DFT results

Within r2SCAN meta-GGA, a (100)-oriented film of LaAu3Al3 (about 9 Å thick (on the ordered crystal's own axes), with Tl for the outermost Al) is found to have a density of states within about 0.2 eV of the Fermi energy of 0.553 states/eV per atom. A (001)-oriented film of Pd2AuCu2 (about 9 Å thick ({110} on the underlying tetragonal axes), with Pt for the outermost Pd) was studied in HSEsol, where its density of states within about 0.2 eV of the Fermi energy equals 0.286 states/eV per atom. Within DFT-LDA, a (110)-oriented WIr2In surface (space group P4/mmm) (16.1 Å film) is found to have a density of states within about 0.2 eV of the Fermi energy of 0.510 states/eV per atom. Within GGA-PBEsol, a (11-20)-oriented Hf4AuGeN2 surface (space group P-6m2) (4.8 Å film) is found to have a density of states within about 0.2 eV of the Fermi energy of 0.675 states/eV per atom. Within optPBE-vdW, a (010)-oriented Ag2H2F5 surface (space group Immm) (9.6 Å film) is found to have a density of states within about 0.2 eV of the Fermi energy of 0.586 states/eV per atom. Within GGA-PBEsol, a (311)-oriented L12 Ni3Fe surface (6.3 Å film) is found to have a density of states within about 0.2 eV of the Fermi energy of 1.056 states/eV per atom, a degree of spin polarisation around EF of -66.22 % and a largest single-site spin moment (m_max) of 3.034 μ_B. Within r2SCAN meta-GGA, a (010)-oriented TiAl surface (space group Pmma) (9.7 Å film) is found to have a density of states within about 0.2 eV of the Fermi energy of 1.062 states/eV per atom. Within GGA-PBEsol, ErFe2Si2 (space group I4/mmm) is found to have a density of states within about 0.2 eV of the Fermi energy of 2.138 states/eV per atom, a degree of spin polarisation around EF of -74.93 % and a largest single-site spin moment (m_max) of 2.634 μ_B. Within r²SCAN+SOC, a (010)-oriented Zr2TiN2 surface (space group C2/m) (9.2 Å film) is found to have a density of states within about 0.2 eV of the Fermi energy of 0.455 states/eV per atom. A (100) film of HfZrCoAs (about 10 Å thick (on the ordered crystal's own axes), with Sb for the outermost As) was studied in HSEsol, where its density of states within about 0.2 eV of the Fermi energy equals 0.542 states/eV per atom. TiTa2NbC4 (space group I-4m2) was studied in rev-vdW-DF2, where its density of states within about 0.2 eV of the Fermi energy equals 0.325 states/eV per atom. Within HSE06 hybrid DFT, the (11-20) surface of Zr2O (space group P-3m1) (6.5 Å film) is found to have a density of states within about 0.2 eV of the Fermi energy of 0.509 states/eV per atom.